Computed values

When the reaction SiH2F* → SiH2* + F* on Mo(321) is calculated with r2SCAN+rVV10//rev-vdW-DF2 (remark: not checked against measurements), the reaction energy (each species adsorbed separately) is -0.42 eV.
When the aqueous-phase reaction between HF and Te(GeH3)(GeH2OH) forming TeH(GeH3) and GeH2F(OH) (un-ionized molecules at 1 M in pure water, without explicit solvation) is calculated with r2SCAN-D4/SMD//B3LYP-D4 (remark: checked against only a few measurements; the continuum hydrates HF too weakly), the Gibbs energy of reaction at 25 °C is -12.0 kJ/mol.
When an N atom (in C6H6N; bonded to H and C, and to Si of the surface) of the adsorbed product of the step OH* + aniline → NHPh* + H2O on a-SiO2 (4.1 OH/nm²) (surface coverage 0.69 nm⁻²) is calculated with PBEsol ΔSCF on r2SCAN+rVV10 geometries (remark: its lab check passed, but had no case like this; one small patch, and a learned potential made the glass; the surface is metastable, as it has a lower form; the product may have lower forms), the core-level N 1s binding energy (from the vacuum level of the adsorbate-free surface, calibrated to one measured line) is 404.62 eV.
When thermal atomic layer deposition of Rh on Rh(211) from Rh(acac)(CO)2 and NH3, with the metal precursor dosed first (doses: 10 Pa for 2 s then 100 Pa for 10 s, with 5 s purges, acac: acetylacetonate) is calculated with a mean-field microkinetic model on optB88-vdW//rev-vdW-DF2 (worse than guessing on published processes) (remark: this model missed its lab check; every site acts as a step edge in the model; the precursor already loosens a ligand as it lands; the model has no sink for the precursor's carbon, so any that stays limits growth; saturation is unsure, as dense layers rebuild the surface), the lowest temperature of the ALD window (scanned from 50 to 400 °C) is 350 °C.
We ran ωB97M-V without VV10//ωB97X-D3(BJ) on gaseous Zr(MeCp)Me(OMe) (name: methoxo(methyl)(methylcyclopentadienyl)zirconium) and found that its dipole moment is 1.54 D.
When a Hg atom occupying a Ga lattice site in gallium nitride (GaN) (spin magnetic moments of 1 and 0 μB in charge states 0 and -1, respectively) is calculated with DD-r2SCAN (remark: such values missed their lab check), the emission width at 0 K (electron capture at charge 0) is 0.36 eV and the emission width at 0 K (hole capture at charge -1) is 0.31 eV.
When O on N's site in beta-Si3N4 in P63/m (on the N site with 3 Si neighbours at a mean 1.74 Å, net spin 1 μB at charge -2 and 0 μB at charge -3, in a metastable form at charge -2) is calculated with r²SCAN (remark: it has rearranged away from the named sites; one charge is never the lowest (negative U); from an extrapolated curve; such barriers missed their lab check, and real ones can be far lower), the classical capture barrier from the configuration-coordinate curves (hole capture at charge -3) is 1.82 eV.
We ran DD-PBE0 on r2SCAN+rVV10 geometries on orthorhombic barium orthotitanate (Ba2TiO4) in Cmcm, #63 (remark: functionals give different space groups) and found that its calculated band gap is 3.75 eV.
We ran ωB97M-V//ωB97X-D3(BJ) on the gas-phase dissociative ionization e⁻ + TiCpCl → TiCp⁺ + Cl + 2 e⁻ (remark: not checked against measurements) and found that its thermochemical threshold energy at 0 K is 10.95 eV.
When an O atom (bonded to 3 In and 1 Zn; 3.40 Å from the defect) at interstitial H (charge +1; as a hydroxyl; nearest metals In at 2.6 Å, In at 2.7 Å, In at 2.8 Å, Ga at 2.8 Å and In at 2.9 Å) in amorphous InGaZnO_x (In/Ga/Zn molar ratio 3/1/2) is calculated with HSE06 on r2SCAN geometries (remark: such values missed their lab check; a learned potential made the glass), the quadrupole coupling C_Q of ¹⁷O is 1.89 MHz.
When the aqueous cleavage of the In-N bond of In(OH)F(H2O)-NHIn(OH)2(H2O) (a cluster model of InN) by HF (3 further explicit waters, etchant at 1 mol/L, a path on which the metal first binds the new group) is calculated with LC-ωPBE-D3(BJ)/SMD//B3LYP-D4 (remark: this method missed its lab check; the change with temperature is unreliable; the metal has fewer neighbors than in many solids, so may react far more easily than its film; the metal may hold too few waters; ωB97M-V's barriers on metals are below measured ones; forms with a further bridge, which can be much lower, were left out), the log10 of the Eyring rate per bond in s⁻¹ (80 °C, 1 mol/L of etchant) is 3.7.
We ran r2SCAN+rVV10 on a (10-10)-cut slab of B4 (wurtzite, P63mc) AlN with 6 cationic layers and vacuum on both sides (double-sided adsorption, 3 H2O per side per (2×1) cell of 31 Å²) (remark: not checked against measurements) and found that its surface stress along the cell's 6.20 Å edge (positive if tensile) is 1.69 N/m, its surface stress perpendicular to the cell's 6.20 Å edge (positive if tensile) is 1.68 N/m and its magnitude of the shear surface stress along the cell's 6.20 Å edge is 0.00 N/m.
We ran r2SCAN-D4//PBE0-D3(BJ) on the gas-phase reaction Hf(nPr)(OMe)3 → Hf(OMe)3 + nPr (remark: not checked against measurements) and found that its bond dissociation enthalpy at 298 K is 275.1 kJ/mol.
We ran r2SCAN+rVV10 on isolated Zr atom on suspended pristine graphene (remark: this method missed its lab check) and found that its binding energy (at its deepest site, against the free atom, positive if bound) is 1.86 eV, its energy relative to the free atom (at the transition state for passing through) is 5.33 eV, its energy relative to bulk Zr (at its deepest site) is 4.09 eV and its energy relative to bulk Zr (at the transition state for passing through) is 11.29 eV.
When Zn/Zr co-doped rocksalt AlN with 12.5% Zn and 12.5% Zr on the cation sites (zero external stress, random alloy modelled by one Al36Zn6Zr6N48 SQS) is calculated with r2SCAN+rVV10 (remark: this method missed its lab check), the energy relative to the wurtzite phase is 270.2 meV per formula unit.
When antipolar orthorhombic Pbca HfO2 with a magnesium cation fraction of 3.12% and a compensating oxygen-vacancy concentration of 1.56% of O sites (0% biaxial strain relative to the polar phase's (001) plane, lowest-energy orientation for this phase, one Hf31MgO63 SQS cell) is calculated with r2SCAN+rVV10, the volume per cation site is 33.05 Å³ and the mean in-plane stress (positive if tensile) is 1.7 GPa.